Calculated properties

compound & symmetry & theory & PBEsol thermal expansion mode cancellation ratio −α_neg/α_pos at 300 K [%] \\
\hline
PbTlHgY & Pmmm, no. 47 & DFT-PBEsol & 0.0 \\
Li4PdHg2Cd & I4/mmm & DFT-PBEsol & 0.0 \\